First-principles data

zincblende hafnium(IV) carbide, (110) surface plane, 8.8 Å thick / DFT (PBE) (remark: doubtful: it includes the strain energy of another functional's geometry) / surface energy γ: 2.0 J/m2; vs expt.: HfC (phase not stated): mean surface energy = 1.825 J/m² (1773 K, multiphase equilibrium)
KRbMg4As2S2 (C222, No. 21) / optB88-vdW / alloy formation enthalpy from the I-4m2 parent compounds RbMg2AsS and KMg2AsS: 2.059 meV atom⁻¹
InGaN2 (Pmn21, No. 31) / GFN1-xTB (tight binding) / mean atomic volume: 15 Å3/atom
W3MoO12 (P4, No. 75), substitutional nitrogen impurity at the oxygen site (site 4 of 6), doped with 8.33% nitrogen / DFT (PBEsol) / M_tot per cell: 1 Bohr magnetons / largest single-site spin moment (m_max): 0.392 Bohr magnetons